DFT results

Formula & Space group & Case & Functional & Remark & Result \\
\hline
In22Pd3Sn2Y6 & P1 & close pair & HSE06 hybrid DFT & - & DOS near EF (about ±0.4 eV) 0.333 states/eV per atom \\
FeNi4Pd6Ru & C2/m & - & DFT (PBEsol) & doubtful: it relaxed to a cell whose proportions differ from the given one's by over 8% & DOS near EF (about ±0.4 eV) 1.262 states/eV per atom; near-EF spin polarization -33.44 %; G_Hill 86.31 GPa; Hill-averaged Young's modulus 226.9 GPa; maximum zone-centre vibrational frequency of the computational cell 269.4 cm⁻¹; largest single-site spin moment (m_max) 3.257 μ_B \\
CaGaSiZn2 & I-4m2 & Au substitutional on Ga, 1 in 5 & r²SCAN+SOC & - & DOS near EF (about ±0.4 eV) 0.257 states/eV per atom \\
Au3Ga5La2 & P-4m2 & - & DFT (PBEsol) & - & DOS near EF (about ±0.4 eV) 0.451 states/eV per atom \\
Co3Fe4Mn2Ni3 & Pm & - & r2SCAN meta-GGA & - & DOS near EF (about ±0.4 eV) 0.803 states/eV per atom; near-EF spin polarization -49.54 %; largest single-site spin moment (m_max) 3.385 μ_B \\
La2RhNi3Si4 & P-4m2 & - & r²SCAN+rVV10 & - & DOS near EF (about ±0.4 eV) 0.536 states/eV per atom \\
MgCu2SnTe4 & P-42m & neutral Cu vacancy, 32-atom cell & BEEF-vdW & - & DOS near EF (about ±0.4 eV) 0.417 states/eV per atom \\
Zr2Si (dizirconium silicide) & I4/mcm & - & MVS & - & DOS near EF (about ±0.4 eV) 0.470 states/eV per atom \\